Q: What does PET-OMat-S (machine-learned potential) give for nickeline (NiAs) (P63/mmc) (+1% biaxial strain in the (10-10) plane) (remark: without LO-TO splitting)?
A: The top optical phonon is 258 cm⁻¹.

Task: estimate the r2SCAN meta-GGA result for SnSi₂ (Imm2, #44) (remark: without LO-TO splitting).
Answer: top optical phonon 470 cm⁻¹

Task: estimate the GGA-PBEsol result for ordered Ge₀.₅Si₀.₅C (P3m1, #156) (remark: without LO-TO splitting).
Answer: top optical phonon 854 cm⁻¹

Q: What does PET-OMat-S (machine-learned potential) give for Ta₃Al (Pm-3n, #223) (on the lattice of W3Al) (remark: without LO-TO splitting)?
A: The top optical phonon is 348 cm⁻¹.

Q: What does PET-OMat-S (machine-learned potential) give for Fe2CoPd (P4/mmm) (-3% biaxial strain in the (001) plane) (remark: without LO-TO splitting)?
A: The top optical phonon is 236 cm⁻¹.

Task: estimate the PET-OMat-S (machine-learned potential) result for VW₄Ge₃Si₇ (Cm, #8) (remark: without LO-TO splitting).
Answer: top optical phonon 398 cm⁻¹

Q: What does MACE-MPA-0 (machine-learned potential) give for cubic perovskite BaMoO3 (Pm-3m) (+3% biaxial strain in the (110) plane) (remark: without LO-TO splitting)?
A: The top optical phonon is 430 cm⁻¹.

Task: estimate the GGA-PBE result for NaTaO₃ (Cmcm, #63) (remark: without LO-TO splitting).
Answer: top optical phonon 874 cm⁻¹